* ordered AlSb0.125As0.875 (space group F-43m), electron transport: HSE06+SOC thermopower at room temperature for a doping level of 1e+18 cm⁻³ -323 μV K⁻¹, thermopower at room temperature for a doping level of 1e+19 cm⁻³ -145 μV K⁻¹, thermopower at room temperature for a doping level of 1e+20 cm⁻³ -48 μV K⁻¹
* BaSrMgBi2 (space group Cmc21), electrons: r²SCAN+SOC (remark: The undoped crystal's own electrons and holes change the coefficient by 10 μV/K or more up to 10¹⁹ per cm³ at 600 K and up to 10¹⁹ at 900 K, and the second set's often at heavier doping and lower temperature too. Those values hang on the gap, and on giving electrons and holes the same relaxation time. r2SCAN usually makes a gap too narrow. HSE06 gives these bands a gap of 0.32 eV) thermopower at room temperature for a doping level of 1e+18 cm⁻³ -375 μV K⁻¹, thermopower at room temperature for a doping level of 1e+19 cm⁻³ -188 μV K⁻¹, thermopower at room temperature for a doping level of 1e+20 cm⁻³ -57 μV K⁻¹
* BaSr3Ca2Mo2O12 (space group R3m), free holes: HSE06+SOC thermopower at room temperature for a doping level of 1e+18 cm⁻³ 736 μV K⁻¹, thermopower at room temperature for a doping level of 1e+19 cm⁻³ 538 μV K⁻¹, thermopower at room temperature for a doping level of 1e+20 cm⁻³ 342 μV K⁻¹, thermopower at room temperature for a doping level of 1e+21 cm⁻³ 154 μV K⁻¹
* Sr2CaIn2As4 (space group C2/m), free holes: r²SCAN+SOC (remark: The undoped crystal's own electrons and holes change the coefficient by 10 μV/K or more up to 10¹⁸ per cm³ at 600 K and up to 10¹⁹ at 900 K, and the second set's often at heavier doping and lower temperature too. Those values, of which some even have their sign reversed, hang on the gap, and on giving electrons and holes the same relaxation time. r2SCAN usually makes a gap too narrow. HSE06 gives these bands a gap of 0.73 eV) thermopower at room temperature for a doping level of 1e+18 cm⁻³ 499 μV K⁻¹, thermopower at room temperature for a doping level of 1e+19 cm⁻³ 302 μV K⁻¹, thermopower at room temperature for a doping level of 1e+20 cm⁻³ 121 μV K⁻¹, thermopower at room temperature for a doping level of 1e+21 cm⁻³ 40 μV K⁻¹
* Cs2Hg3Ge2S8 (space group P-1), electrons: HSE06+SOC thermopower at room temperature for a doping level of 1e+18 cm⁻³ -363 μV K⁻¹, thermopower at room temperature for a doping level of 1e+19 cm⁻³ -178 μV K⁻¹, thermopower at room temperature for a doping level of 1e+20 cm⁻³ -54 μV K⁻¹, thermopower at room temperature for a doping level of 1e+21 cm⁻³ -27 μV K⁻¹
* Cd2ZnO3 (space group Imm2), electron transport: r²SCAN+SOC (remark: The undoped crystal's own electrons and holes change the coefficient by 10 μV/K or more up to 10¹⁸ per cm³ at 600 K and up to 10¹⁹ at 900 K, and the second set's often at heavier doping and lower temperature too. Those values hang on the gap, and on giving electrons and holes the same relaxation time. r2SCAN usually makes a gap too narrow. HSE06 gives these bands a gap of 1.25 eV) thermopower at room temperature for a doping level of 1e+18 cm⁻³ -170 μV K⁻¹, thermopower at room temperature for a doping level of 1e+19 cm⁻³ -63 μV K⁻¹, thermopower at room temperature for a doping level of 1e+20 cm⁻³ -25 μV K⁻¹
* Mg3Si9B36C (space group R3m), holes: r²SCAN+SOC (remark: The undoped crystal's own electrons and holes change the coefficient by 10 μV/K or more up to 10¹⁸ per cm³ at 900 K, and the second set's often at heavier doping and lower temperature too. Those values hang on the gap, and on giving electrons and holes the same relaxation time. r2SCAN usually makes a gap too narrow. HSE06 gives these bands a gap of 1.64 eV) thermopower at room temperature for a doping level of 1e+18 cm⁻³ 585 μV K⁻¹, thermopower at room temperature for a doping level of 1e+19 cm⁻³ 387 μV K⁻¹, thermopower at room temperature for a doping level of 1e+20 cm⁻³ 196 μV K⁻¹, thermopower at room temperature for a doping level of 1e+21 cm⁻³ 43 μV K⁻¹
* Sr2AgSbO6 (space group P21/c), holes: r²SCAN+SOC (remark: The undoped crystal's own electrons and holes change the coefficient by 10 μV/K or more up to 10¹⁸ per cm³ at 900 K, and the second set's often at heavier doping and lower temperature too. Those values hang on the gap, and on giving electrons and holes the same relaxation time. r2SCAN usually makes a gap too narrow. HSE06 gives these bands a gap of 2.50 eV) thermopower at room temperature for a doping level of 1e+18 cm⁻³ 670 μV K⁻¹, thermopower at room temperature for a doping level of 1e+19 cm⁻³ 473 μV K⁻¹, thermopower at room temperature for a doping level of 1e+20 cm⁻³ 288 μV K⁻¹, thermopower at room temperature for a doping level of 1e+21 cm⁻³ 148 μV K⁻¹
* Zr2Pd2AlBi (space group I-42d), electron transport: HSE06+SOC thermopower at room temperature for a doping level of 1e+18 cm⁻³ -472 μV K⁻¹, thermopower at room temperature for a doping level of 1e+19 cm⁻³ -283 μV K⁻¹, thermopower at room temperature for a doping level of 1e+20 cm⁻³ -146 μV K⁻¹, thermopower at room temperature for a doping level of 1e+21 cm⁻³ -39 μV K⁻¹
* layered perovskite K2La2Ti3O10, electron transport: r²SCAN+SOC thermopower at room temperature for a doping level of 1e+18 cm⁻³ -470 μV K⁻¹, thermopower at room temperature for a doping level of 1e+19 cm⁻³ -272 μV K⁻¹, thermopower at room temperature for a doping level of 1e+20 cm⁻³ -85 μV K⁻¹, thermopower at room temperature for a doping level of 1e+21 cm⁻³ -32 μV K⁻¹
* B20 cobalt monosilicide, electron transport: r²SCAN+SOC (remark: The undoped crystal's own electrons and holes change the coefficient by 10 μV/K or more up to 10²⁰ per cm³ at 300 K, up to 10²¹ at 600 K and up to 10²¹ at 900 K, and the second set's often at heavier doping and lower temperature too. Those values, of which some even have their sign reversed, hang on the overlap, and on giving electrons and holes the same relaxation time. HSE06 gives these bands no gap) thermopower at room temperature for a doping level of 1e+18 cm⁻³ 10 μV K⁻¹, thermopower at room temperature for a doping level of 1e+19 cm⁻³ 9 μV K⁻¹, thermopower at room temperature for a doping level of 1e+20 cm⁻³ -1 μV K⁻¹, thermopower at room temperature for a doping level of 1e+21 cm⁻³ -44 μV K⁻¹
* Ba4O3F2 (space group C2/m), holes: r²SCAN+SOC (remark: The holes are so heavy that they may hop rather than move in bands, which the calculation assumes) thermopower at room temperature for a doping level of 1e+18 cm⁻³ 727 μV K⁻¹, thermopower at room temperature for a doping level of 1e+19 cm⁻³ 529 μV K⁻¹, thermopower at room temperature for a doping level of 1e+20 cm⁻³ 329 μV K⁻¹, thermopower at room temperature for a doping level of 1e+21 cm⁻³ 123 μV K⁻¹
* Ruddlesden-Popper distrontium stannate (space group I4/mmm), electron transport: r²SCAN+SOC thermopower at room temperature for a doping level of 1e+18 cm⁻³ -365 μV K⁻¹, thermopower at room temperature for a doping level of 1e+19 cm⁻³ -179 μV K⁻¹, thermopower at room temperature for a doping level of 1e+20 cm⁻³ -52 μV K⁻¹
* AgGaTeSe (space group Cc), electrons: HSE06+SOC thermopower at room temperature for a doping level of 1e+18 cm⁻³ -217 μV K⁻¹, thermopower at room temperature for a doping level of 1e+19 cm⁻³ -73 μV K⁻¹, thermopower at room temperature for a doping level of 1e+20 cm⁻³ -21 μV K⁻¹
* Y3NbO7 (space group P-1), electrons: r²SCAN+SOC thermopower at room temperature for a doping level of 1e+18 cm⁻³ -648 μV K⁻¹, thermopower at room temperature for a doping level of 1e+19 cm⁻³ -449 μV K⁻¹, thermopower at room temperature for a doping level of 1e+20 cm⁻³ -252 μV K⁻¹, thermopower at room temperature for a doping level of 1e+21 cm⁻³ -78 μV K⁻¹
* ordered Hf0.5Zr0.5O2 (space group P2_1), electron transport: r²SCAN+SOC thermopower at room temperature for a doping level of 1e+18 cm⁻³ -710 μV K⁻¹, thermopower at room temperature for a doping level of 1e+19 cm⁻³ -512 μV K⁻¹, thermopower at room temperature for a doping level of 1e+20 cm⁻³ -319 μV K⁻¹, thermopower at room temperature for a doping level of 1e+21 cm⁻³ -149 μV K⁻¹
* ordered In0.5Al0.5S (space group C2/c), electron transport: HSE06+SOC thermopower at room temperature for a doping level of 1e+18 cm⁻³ -330 μV K⁻¹, thermopower at room temperature for a doping level of 1e+19 cm⁻³ -150 μV K⁻¹, thermopower at room temperature for a doping level of 1e+20 cm⁻³ -44 μV K⁻¹
* Na4B2O5 (space group C2/c), free holes: r²SCAN+SOC (remark: The holes are so heavy that they may hop rather than move in bands, which the calculation assumes) thermopower at room temperature for a doping level of 1e+18 cm⁻³ 838 μV K⁻¹, thermopower at room temperature for a doping level of 1e+19 cm⁻³ 640 μV K⁻¹, thermopower at room temperature for a doping level of 1e+20 cm⁻³ 442 μV K⁻¹, thermopower at room temperature for a doping level of 1e+21 cm⁻³ 242 μV K⁻¹
* ordered Hf0.25Zr0.75S2 (space group R-3m), free holes: r²SCAN+SOC (remark: The undoped crystal's own electrons and holes change the coefficient by 10 μV/K or more up to 10¹⁸ per cm³ at 900 K, and the second set's often at heavier doping and lower temperature too. Those values hang on the gap, and on giving electrons and holes the same relaxation time. r2SCAN usually makes a gap too narrow. HSE06 gives these bands a gap of 1.60 eV) thermopower at room temperature for a doping level of 1e+18 cm⁻³ 608 μV K⁻¹, thermopower at room temperature for a doping level of 1e+19 cm⁻³ 410 μV K⁻¹, thermopower at room temperature for a doping level of 1e+20 cm⁻³ 213 μV K⁻¹, thermopower at room temperature for a doping level of 1e+21 cm⁻³ 59 μV K⁻¹
* RbVO2(SO4)·3H2O (space group P21), holes: r²SCAN+SOC (remark: The holes are so heavy that they may hop rather than move in bands, which the calculation assumes) thermopower at room temperature for a doping level of 1e+18 cm⁻³ 799 μV K⁻¹, thermopower at room temperature for a doping level of 1e+19 cm⁻³ 601 μV K⁻¹, thermopower at room temperature for a doping level of 1e+20 cm⁻³ 402 μV K⁻¹, thermopower at room temperature for a doping level of 1e+21 cm⁻³ 202 μV K⁻¹
* Cu2CdSiSe2S2 (space group Fmm2), electron transport: HSE06+SOC thermopower at room temperature for a doping level of 1e+18 cm⁻³ -282 μV K⁻¹, thermopower at room temperature for a doping level of 1e+19 cm⁻³ -114 μV K⁻¹, thermopower at room temperature for a doping level of 1e+20 cm⁻³ -31 μV K⁻¹
* C16H16N2O10Zn (space group P1), holes: r²SCAN+SOC (remark: The holes are so heavy that they may hop rather than move in bands, which the calculation assumes) thermopower at room temperature for a doping level of 1e+18 cm⁻³ 742 μV K⁻¹, thermopower at room temperature for a doping level of 1e+19 cm⁻³ 543 μV K⁻¹, thermopower at room temperature for a doping level of 1e+20 cm⁻³ 345 μV K⁻¹, thermopower at room temperature for a doping level of 1e+21 cm⁻³ 144 μV K⁻¹
* Bi2TeSe2 (space group R3m), electron transport: r²SCAN+SOC (remark: The undoped crystal's own electrons and holes change the coefficient by 10 μV/K or more up to 10¹⁸ per cm³ at 300 K, up to 10¹⁹ at 600 K and up to 10²⁰ at 900 K, and the second set's often at heavier doping and lower temperature too. Those values hang on the gap, and on giving electrons and holes the same relaxation time. r2SCAN usually makes a gap too narrow. HSE06 gives these bands a gap of 0.06 eV) thermopower at room temperature for a doping level of 1e+18 cm⁻³ -127 μV K⁻¹, thermopower at room temperature for a doping level of 1e+19 cm⁻³ -103 μV K⁻¹, thermopower at room temperature for a doping level of 1e+20 cm⁻³ -52 μV K⁻¹
* Li3VO4·6H2O (space group R3), electron transport: HSE06+SOC (remark: The electrons are so heavy that they may hop rather than move in bands, which the calculation assumes) thermopower at room temperature for a doping level of 1e+18 cm⁻³ -794 μV K⁻¹, thermopower at room temperature for a doping level of 1e+19 cm⁻³ -595 μV K⁻¹, thermopower at room temperature for a doping level of 1e+20 cm⁻³ -397 μV K⁻¹, thermopower at room temperature for a doping level of 1e+21 cm⁻³ -198 μV K⁻¹
* BaLaAuSe2S (space group Cmcm), electrons: HSE06+SOC thermopower at room temperature for a doping level of 1e+18 cm⁻³ -461 μV K⁻¹, thermopower at room temperature for a doping level of 1e+19 cm⁻³ -267 μV K⁻¹, thermopower at room temperature for a doping level of 1e+20 cm⁻³ -108 μV K⁻¹, thermopower at room temperature for a doping level of 1e+21 cm⁻³ -29 μV K⁻¹
* hafnium carbodiimide (Hf(CN2)2) (space group Pbcn), free holes: r²SCAN+SOC thermopower at room temperature for a doping level of 1e+18 cm⁻³ 566 μV K⁻¹, thermopower at room temperature for a doping level of 1e+19 cm⁻³ 370 μV K⁻¹, thermopower at room temperature for a doping level of 1e+20 cm⁻³ 186 μV K⁻¹, thermopower at room temperature for a doping level of 1e+21 cm⁻³ 67 μV K⁻¹
* Na2Mg2RuH8 (space group Pbam), electron transport: r²SCAN+SOC thermopower at room temperature for a doping level of 1e+18 cm⁻³ -579 μV K⁻¹, thermopower at room temperature for a doping level of 1e+19 cm⁻³ -381 μV K⁻¹, thermopower at room temperature for a doping level of 1e+20 cm⁻³ -184 μV K⁻¹, thermopower at room temperature for a doping level of 1e+21 cm⁻³ -42 μV K⁻¹
* wakefieldite-(Nd) (neodymium orthovanadate), electron transport: r²SCAN+SOC thermopower at room temperature for a doping level of 1e+18 cm⁻³ -508 μV K⁻¹, thermopower at room temperature for a doping level of 1e+19 cm⁻³ -312 μV K⁻¹, thermopower at room temperature for a doping level of 1e+20 cm⁻³ -135 μV K⁻¹, thermopower at room temperature for a doping level of 1e+21 cm⁻³ -36 μV K⁻¹
* ZnGaON (space group Pca2_1), electron transport: HSE06+SOC thermopower at room temperature for a doping level of 1e+18 cm⁻³ -301 μV K⁻¹, thermopower at room temperature for a doping level of 1e+19 cm⁻³ -126 μV K⁻¹, thermopower at room temperature for a doping level of 1e+20 cm⁻³ -33 μV K⁻¹
* calcium pyrotantalate (Ca2Ta2O7) (space group Cmc2_1), electron transport: r²SCAN+SOC thermopower at room temperature for a doping level of 1e+18 cm⁻³ -484 μV K⁻¹, thermopower at room temperature for a doping level of 1e+19 cm⁻³ -290 μV K⁻¹, thermopower at room temperature for a doping level of 1e+20 cm⁻³ -116 μV K⁻¹, thermopower at room temperature for a doping level of 1e+21 cm⁻³ -20 μV K⁻¹
* rhombohedral Bi2Te3 (space group R-3m), holes: HSE06+SOC thermopower at room temperature for a doping level of 1e+18 cm⁻³ 135 μV K⁻¹, thermopower at room temperature for a doping level of 1e+19 cm⁻³ 239 μV K⁻¹, thermopower at room temperature for a doping level of 1e+20 cm⁻³ 105 μV K⁻¹, thermopower at room temperature for a doping level of 1e+21 cm⁻³ 33 μV K⁻¹
* LiTlHPO3 (space group C2), free holes: HSE06+SOC thermopower at room temperature for a doping level of 1e+18 cm⁻³ 708 μV K⁻¹, thermopower at room temperature for a doping level of 1e+19 cm⁻³ 510 μV K⁻¹, thermopower at room temperature for a doping level of 1e+20 cm⁻³ 313 μV K⁻¹, thermopower at room temperature for a doping level of 1e+21 cm⁻³ 130 μV K⁻¹